theta-Al2O3 (space group C2/m, No. 12), ε_[010] = -0.5%, uniaxial | SevenNet-0 (machine-learned potential) | energy relative to the unstrained structure 0.230 meV per atom | uniaxial stress (tension positive) -1.529 GPa
InGaS2 (space group R3m), -1% uniaxial strain along [0001] | rVV10 | energy relative to the unstrained structure 0.292 meV per atom | uniaxial stress (tension positive) -0.386 GPa